Calculated properties

With HSE06, we obtain for PtAuF6 (C2/c) a calculated band gap of 2.00 eV.
With HSE06, we obtain for Bi₂O₂(BO₃) (Cmc2₁) a calculated band gap of 0.00 eV.
With r2SCAN+rVV10, we obtain for AuBiSb (P2₁3) a calculated band gap of 0.00 eV.
Calculations on ZnNi2TeO6 (Pnnm) with HSE06 yield a calculated band gap of 3.12 eV.
With HSE06, we obtain for C16H14N4NiO6S4 (P-1) a calculated band gap of 2.42 eV.
With r2SCAN, we obtain for LaRhAl₂ (Cmcm) a calculated band gap of 0.00 eV.
With HSE06, we obtain for Hg₂AuInS₄ (I4̄2m) a calculated band gap of 0.25 eV.
With r2SCAN, we obtain for Pt2CuGe4 (R-3m) a calculated band gap of 0.00 eV.